monoclinic Ir2Al8Ge (C2/m), (010) face, 7.1-Å-thick slab; SevenNet-l3i5 (machine-learned potential); surface energy γ: 1.2 J/m2
cubic SrCaSi (F-43m), (110) face, 10.4-Å-thick slab; MACE-MPA-0 (machine-learned potential); surface energy γ: 0.6 J/m2
trigonal PdAuSb2 (P-3m1), (10-10) face, 11.1-Å-thick slab; MACE-MPA-0 (machine-learned potential); surface energy γ: 0.4 J/m2
tetragonal SrRhSn (P4/nmm), (100) face, 11.2-Å-thick slab; HSEsol (remark: doubtful: it includes the strain energy of another functional's geometry); surface energy γ: 0.8 J/m2
rhombohedral Ba2PtSi (R3m), (11-20) face, 6.5-Å-thick slab; r2SCAN; surface energy γ: 0.5 J/m2
tetragonal ScTi2Ga4 (I4/mmm), (101) face, 8.3-Å-thick slab; r2SCAN; surface energy γ: 1.5 J/m2
Ni3AgAl4 (P4/mmm), (110) surface, 4.1 Å film; LDA (remark: doubtful: it includes the strain energy of another functional's geometry); surface energy γ: 1.8 J/m2
tetragonal YPt3P (I4mm), (100) face, 4.0-Å-thick slab; PBEsol; surface energy γ: 1.6 J/m2